When the aqueous cleavage of the Si-Si bond of SiF-Si at a corner of a ten-atom cage cut from silicon and capped with H, as on a (111) face (a cluster model of silicon) by acid hydrolysis with H3O⁺ (explicit solvation by 3 further H2O, 1 mol/L etchant, second pathway other than the lowest identified, proceeding associatively) is calculated with ωB97M-V/SMD//B3LYP-D4 (remark: this method missed its lab check; a structure keeps a stray imaginary mode; probably too high, as the hydronium must stay beside the bond), the overall free-energy barrier ΔG‡ (25 °C, largest climb from the reactants or any earlier minimum) is 168.0 kJ mol⁻¹.